An O atom (bonded to 3 In; 3.84 Å from the defect) at an O vacancy holding two H (charge 0; as two H on metals; the missing O was bonded to 1 In, 1 Ga and 2 Zn; nearest metals Ga at 1.9 Å, Zn at 2.2 Å, In at 2.4 Å, Zn at 2.5 Å and Ga at 3.5 Å) in amorphous InGaZnO4 (cooled at 3 K/ps) was studied in LAK on r2SCAN geometries (remark: such values missed their lab check; a learned potential made the glass), where its ¹⁷O quadrupolar coupling constant C_Q equals 3.29 MHz.